When CdBi2HfO6 [R3] is calculated with r²SCAN, the formation energy is -1.99 eV/atom.
When trigonal Ga6SSe5 [P3m1, no. 156] is calculated with r2SCAN+D3(BJ), the electron effective mass is 0.18 m_e.
We ran r2SCAN+SOC on TiMo2Si2C5 [P3m1] and found that its volume is 11.8 Å³/atom.
When monoclinic ordered In0.25Ga0.25Al0.5N [Cm, no. 8] is calculated with r²SCAN, the static dielectric constant is 9.6.
We ran PBEsol on tetragonal Ag2LiPdZr8 [I4/mmm, no. 139] (shear strain of +1.5% between the [100] and [001] directions) and found that its lowest optical phonon at the zone centre (negative if imaginary) is 51.32 cm⁻¹.
We ran PBEsol+D3 on tetragonal Ba2F6Mg [I4/mmm, no. 139] and found that its volume is 14.5 Å³/atom.
We ran PBEsol on rhombohedral ordered Ge0.5Si0.5C [R3m, no. 160] (shear strain of +2.4% between the [1-100] and [0001] directions) and found that its energy relative to the unstrained cell is 2.227 meV/atom and its shear stress is 2.529 GPa.
We ran SCAN+rVV10 on orthorhombic FI3 [Cmc21, no. 36] and found that its formation energy is -0.73 eV/atom.
We ran HISS on monoclinic RhS2Te [C2/m, no. 12] ((001) in-plane biaxial strain of +2.4%, no out-of-plane cell relaxation) and found that its density of states within about 0.2 eV of the Fermi level is 0.257 states/eV per atom, its mean Fermi velocity is 6.919 10⁵ m/s, its energy relative to the unstrained cell is 16.42 meV/atom and its mean in-plane stress, positive in tension is 5.050 GPa.
We ran mTASK on trigonal C4GeHf2Ti [P3m1, no. 156] and found that its hole mass (harmonic mean over directions) is 1.210 m_e.
We ran mBEEF on Cu5Sn [R32] and found that its density of states within about 0.2 eV of the Fermi level is 0.270 states/eV per atom.
We ran LDA on trigonal LaO6PtSb [P312, no. 149] (under biaxial strain of +0.8% in the (0001) plane) and found that its volume is 13.4 Å³/atom.